At the r²SCAN+rVV10//rev-vdW-DF2 level, an adlayer of N(CH3)2 on Al-terminated RuAl(100) (1.07 nm² cell) (remark: not checked against measurements; a forced packing, past saturation; the program warned about an electronic state) shows a ΔE_f per adsorbate at θ = 7.4 nm⁻² (ref. CH₄(g), NH₃(g), H₂(g)) of 2.59 eV.

According to PBE0-D3(BJ) on r²SCAN+rVV10 geometries, one CO molecule in SiO₂ (amorphous, densified) (at one cell's bottleneck, in a ring of 7 Si and 7 O atoms, centred 1.92 Å from the nearest atom of the undisturbed glass, closest contact O to O 2.35 Å) (remark: not checked against measurements; the glass is a bond-switching model) has an energy barrier for permeation from the gas phase to the highest saddle point on the most favourable path through the glass of 2.43 eV and a diffusion activation energy E_D (maximum along the most favourable pathway through the glass, measured from the most stable site) of 2.15 eV.

At the r2SCAN level, interstitial H near the interface of monoclinic HfO2(001) on amorphous SiO2 (0.9 Å into the amorphous SiO2 from interface 1, bonded to 1 O at charge +1, bonded to 1 Si at charge -1) (remark: one site in one model; shallow levels aren't counted) shows a q_stable at E_F = E_VBM of monoclinic HfO₂ of 1 e and a q_stable (E_F at CBM of m-HfO₂) of -1 e.

According to RPBE on r²SCAN+rVV10 geometries, single Ni atom on suspended single-layer 1H-MoS₂ with one V_S in the top face (remark: the same calculation in r2SCAN+rVV10 missed its lab check) has an E_sheet + E_free atom − E_sheet+atom at the most stable site of 3.56 eV, a transition-state energy for penetration relative to the free atom of 0.74 eV, a relative energy of the deepest site (zero: adatom on pristine sheet) of -0.91 eV and an energy change from an adatom on the pristine sheet to the transition state for crossing the sheet of 3.39 eV.

At the harmonic transition-state theory on optB88-vdW//rev-vdW-DF2 level, the reaction Ru(acac)2(CO)* → Ru(acac)2* + CO* on Ru/Si-terminated CsCl-type RuSi(110) (acac: acetylacetonate) (remark: the same calculation in rev-vdW-DF2 missed its lab check on barriers) shows a base-10 logarithm of the forward reaction rate constant in s⁻¹ at 200 °C of 2.7, a base-10 logarithm of the forward reaction rate constant in s⁻¹ at 300 °C of 4.6, a base-10 logarithm of the forward reaction rate constant in s⁻¹ at 400 °C of 6.0 and a 300 °C reverse rate constant per site at unit coverages, log10(k/s⁻¹) of 2.7.

At the r²SCAN+rVV10 level, atomic O on free-standing single-layer WSe₂ (coverage 0.66 per nm²) shows an adsorption-induced deformation energy of the surface of 0.83 eV, an E_int between the deformed adsorbate and surface of -3.99 eV, a nonlocal correlation contribution to the adsorption energy (dispersion) of -0.15 eV, an adsorption ΔZPE of 0.11 eV and a maximum adsorbate vibrational wavenumber (harmonic approximation) of 721 1/cm.

At the PBEsol (partly with r²SCAN force constants) + T-matrix and Boltzmann transport level, carbon replacing oxygen (CO) in β-gallium sesquioxide (threefold (two tetrahedral Ga neighbors) O site, charge +4, C relaxed off the site, like an interstitial beside a vacancy, no free-carrier scattering, 1e20 defects/cm³, averaged over directions) (remark: the same calculation in r2SCAN missed its lab check on dopants that give free carriers; rough, as an atom is too loosely held to be harmonic) shows a κ_lat at 300 K with the defects modeled as pure mass disorder of 16.9 W m-1 K-1.

According to HSE06 on r²SCAN geometries, an H atom (neighbours Zn at 1.64 Å (which has 3 O), Zn at 1.71 Å (2 O); nearest O at 2.62 and 2.63 Å) at an O vacancy holding one H (charge -1; as H on metal; the missing O was bonded to 1 In, 1 Ga and 1 Zn; nearest metals Zn at 1.5 Å, Ga at 1.6 Å, In at 2.4 Å, Ga at 3.1 Å and Zn at 3.3 Å) in amorphous phase of In-Ga-Zn-O with 1:3:2 cation stoichiometry (remark: such values missed their lab check, which had only other elements; a learned potential made the glass; the structure isn't a minimum in HSE06; metals trap two of the electrons, and in HSE06 such forms are almost never as stable as charge +1) has a C_Q (e²qQ/h) of ²H of 0.091 MHz and an electric-field-gradient (EFG) asymmetry η of 0.07.

At the ωB97X-D3(BJ) level, gaseous GaMe2Et⁺ (doublet, cation of: ethyldimethylgallium) shows a zero-point energy of 3.676 eV.

At the TASK on r²SCAN geometries level, Ge (Fd-3m) with P on 1.85% of the Ge sites (8.1×10²⁰ cm⁻³) (periodic array of neutral dopants, at the undoped r2SCAN lattice, no spin-orbit coupling, conduction band edge taken at L) (remark: not checked against measurements; the sampled k-points may miss some valleys) shows a Fermi level referenced to the CBM in the charged, jellium-compensated undoped cell with as many conduction electrons of 0.451 eV.

According to r²SCAN+rVV10, HfCl4 adsorbed on a full inhibitor layer of acetylacetone (enol) (bound by Hacac → C5H7O2* + ½ H2; 2.5 per nm²) on clean (0001) surface of ruthenium (1.57 nm² cell) has a shortest Cl–Ru distance between the molecule and the surface (Cl in the molecule, Ru in the surface) of 2.50 angstrom, a nearest-neighbour distance from the molecule's Hf to inhibitor O of 2.12 angstrom, an elevation of the precursor's Hf above the highest non-hydrogen atom of the undisturbed layer of -1.7 angstrom and a net Bader charge on the adsorbed molecule of -0.06 e.

At the PBEsol on HSE06 geometries level, the iron-vacancy pair (FeGa–VN) in wurtzite gallium mononitride (space group P6₃mc, No. 186) (charge +2, spin 2, about Cs symmetry, nucleus: Ga with 4 N at 1.92 to 1.95 Å, 3.24 Å from the atom with the most spin) (remark: the sign means little, as η is near 1) shows a nuclear quadrupole coupling constant (NQCC) of gallium-69 of 5.91 MHz.

At the HSE06 on r²SCAN geometries level, an O atom (bonded to 3 In and 1 Ga; to 2 In and 1 Ga without the defect; 3.31 Å from the defect) at an O vacancy holding two H (charge +2; as one H on metal and a hydroxyl; the missing O was bonded to 3 In and 1 Ga; nearest metals Ga at 1.7 Å, In at 2.3 Å, In at 2.6 Å, In at 2.9 Å and In at 3.3 Å) in amorphous phase of In-Ga-Zn-O with 3:1:1 cation stoichiometry (remark: such values missed their lab check; a learned potential made the glass) shows a ¹⁷O quadrupolar coupling constant C_Q of 3.31 MHz.

At the PBEsol (partly with r²SCAN force constants) + T-matrix and Boltzmann transport level, carbon replacing aluminum (CAl) in corundum (aluminum(III) oxide) (charge +1, C relaxed off the site, no free-carrier scattering, averaged over directions) (remark: the same calculation in r2SCAN missed its lab check on dopants that give free carriers; the defect's scattering is probably a little low) shows a defect concentration for a 10% reduction in lattice thermal conductivity at 300 K of 3.2e+19 cm⁻³ and a defect concentration for a 50% reduction in lattice thermal conductivity at 300 K of 5.4e+20 cm⁻³.

At the r²SCAN+rVV10 level, H-covered Si(111) at 5.2 H atoms/nm², starting from the clean (2×2) reconstruction with adatoms and rest atoms (1.53 nm² cell) (remark: a rebuilt layer, which a real surface needn't reach) shows a Q_Bader (mean) of added H bound to 1 Si of -0.66 e and a ⟨d(H–Si)⟩ for added H bonded to 1 Si of 1.496 angstrom.

At the ωB97M-V/SMD//B3LYP-D4 level, In(OH)₂(H₂O)-OGa(OH)₂(H₂O) (solvent: water) (before any attack on the bond shown by the dash, its lowest tautomer has a proton moved) shows an In(central)–O(leaving) Wiberg index of 0.37, a net atomic charge of the indium centre from intrinsic atomic orbitals of 1.69 e, a partial charge on the leaving oxygen from intrinsic atomic orbital analysis of -0.87 e, a HOMO energy of -10.788 eV and a LUMO level (possibly a diffuse orbital) of -0.016 eV.

At the a mean-field microkinetic model on RPBE//rev-vdW-DF2 (worse than guessing on published processes) level, thermal atomic layer deposition of Rh on Rh(111) from Rh(CH₂CHCH₂)(CO)₂ and NH₃, with Rh(CH₂CHCH₂)(CO)₂ dosed first (doses: 10 Pa for 2 s then 100 Pa for 10 s, with 5 s purges) (remark: this model missed its lab check; the model has no sink for the precursor's carbon, so any that stays limits growth; unlimited, CVD-like growth from an endless supply of gas, with solid C favoured) shows a net Rh loading per cycle at T = 200 °C of 0.59 atoms/nm², a net Rh loading per cycle at T = 300 °C of 64 atoms/nm² and a net Rh loading per cycle at T = 400 °C of 360 atoms/nm².

According to HSE06, argon diffusing interstitially in c-diindium trioxide (path: the lowest for long-range travel, charge 0) (remark: not checked against measurements) has a migration energy ΔE_m of 2.70 eV, a ΔV_m (> 0 if the migration barrier rises under compression) of 1.5 Å3, a dE_m/dε for in-plane biaxial strain, (001) plane (ε > 0 in tension, min. over orientations) of -130 meV/%, a dE_m/dε for in-plane biaxial strain, (001) plane (ε > 0 in tension, max. over orientations) of 81 meV/%, a smallest signed change in migration barrier per unit tensile strain over all orientations, uniaxial stress along [110] of -66 meV/% and an upper limit over orientations of the slope of hopping barrier versus tensile strain, uniaxial loading along [110] of 120 meV/%.

According to r2SCAN, an O atom (bonded to 1 In and 2 Ga; 3.09 Å from the defect) at an O vacancy (charge +2; the missing O was bonded to 1 In and 2 Ga; nearest metals Ga at 2.0 Å, In at 2.4 Å, Ga at 2.6 Å, Zn at 2.6 Å and In at 3.2 Å) in amorphous phase of In-Ga-Zn-O with 1:2:1 cation stoichiometry (remark: not checked against measurements; a learned potential made the glass; includes a lasting rearrangement of the glass; without the cell's charged background, about 0.2 eV higher per unit of positive charge; with the core hole its sign may differ) has a ΔE_B(O 1s, initial state) with respect to the pristine-film O average of 0.17 eV and an initial-state O 1s core-level shift (CLS) from the same atom's binding energy in the pristine structure of -0.19 eV.

According to r²SCAN+rVV10, B-doped wurtzite GaN with B on 16.7% of cation sites (stress-free, one quasi-random Ga40B8N48 cell, single domain) (remark: not checked against measurements; functionals disagree widely) has an e33 of -0.02 C/m2.

At the rev-vdW-DF2//r²SCAN+rVV10 level, MoF₆ adsorbed on a free-standing hexagonal BN monolayer (coverage 0.74 per nm², intact) (remark: not checked against measurements) shows an adsorbate binding energy E_b (more negative = stronger binding) of -0.25 eV.

According to PBE0-D3(BJ)//ωB97X-D3(BJ), the gas-phase ion-pair formation e⁻ + FeCp(CO)2 → FeCp(CO)⁻ + CO⁺ + e⁻ (remark: not checked against measurements) has a thermochemical threshold E_th(0 K) of 14.75 eV.

According to PBEsol, polar orthorhombic (Pca21) Hf0.5Zr0.5O2 with Gd on 6.25% of the cation sites and compensating vacancies on 1.56% of the O sites ((111) film at +2% biaxial strain, one quasi-random Hf15Zr15Gd2O63 cell, uniform polarization reversal with oxygen crossing the cation planes, through Pbcm) (remark: the same calculation in r2SCAN+rVV10 missed its lab check; real films switch at far lower fields) has an intrinsic coercive field from the maximum slope of the switching path, forward of 18.6 MV/cm and an intrinsic E_c from the steepest slope of the path (backward) of 17.3 MV/cm.

According to RPBE ΔSCF on r²SCAN+rVV10 geometries, a C atom (bonded to 3 H and C) of intact adsorbed C2H6 on bare (001) surface of C54-TiSi₂ (coverage 0.64 per nm²) (remark: its lab check passed, but had no case like this; the thin slab distorts; the surface is metastable, as it has a lower form) has a C 1s binding energy (referenced to the Fermi level, calibrated to one measured line) of 285.55 eV.